C40 Si2Ti | DFT (PBEsol) | density of states within about 0.2 eV of the Fermi level 0.419 states/eV per atom
C12Zr [Fm-3m], using the ZrB12 cell parameters | DFT (PBEsol) | mean distance to the nearest neighbour 1.564 Å | mean distance from the C site to its 5 nearest neighbours 1.791 Å
BaCuRuAs2 [I-4m2], +1% uniaxial strain along [001] | DFT (PBE) | density of states within about 0.2 eV of the Fermi level 0.745 states/eV per atom | energy relative to the unstrained cell 0.301 meV/atom | uniaxial stress, positive in tension 0.444 GPa
InMn3N [Pm-3m] | DFT (PBE) (remark: doubtful) | density of states at the Fermi level 0.994 states/eV per atom
C3Si2 [R3m], (0001) plane strained biaxially by +1% | MEAM (force field) | volume 9.0 Å³ per atom
TiW7 [Cmmm] | MACE-MPA-0 (machine-learned potential) | formation energy -0.02 eV per atom
Li4VReO6 [C2/c] | r2SCAN meta-GGA | theoretical gap between filled and empty bands at the mesh's k-points, which can be wider than the band gap (0 if under 0.1 eV) 0.00 eV
CdHgS2 [Ima2] | DFT (PBEsol) | formation energy -0.43 eV per atom
AlO6Pb2Ta [P4/mmm] | DFT (PBEsol) | theoretical band gap 1.52 eV
GaMgN4ScSn [Pm], +3.6% (100) biaxial strain, out-of-plane dimension fixed | r2SCAN meta-GGA | mean electronic relative permittivity 6.031
GePd2Si [P21/m], (001) plane strained biaxially by +1.2% | DFT (PBEsol) | volume 15.4 Å³ per atom
BaO9Sn3Sr2 [P4/mmm], uniaxial strain ε = +2.4% along [110] | r2SCAN meta-GGA | mean transverse strain -0.559 %